{"compound": "tetragonal Ag2 Cu1 In1", "space_group": "I4/mmm", "method": "r²SCAN+rVV10", "density of states within about 0.2 eV of the Fermi level [states/eV per atom]": 0.287}